Calculated properties

DFT-LDA predicts that cubic MgHfF6 (space group Fm-3m) has an electron band mass of 0.61 m₀. EV93 gives monoclinic InCdBiBr4Cl2 (space group C2) an electron band mass of 1.12 m₀. PBEsol+D3(BJ) predicts that rhombohedral CaMgTe2 (space group R-3m) has an electron band mass of 0.29 m₀. DFT (PBEsol) predicts that monoclinic YIn2GaN4 (space group Pm) has an electron band mass of 0.12 m₀.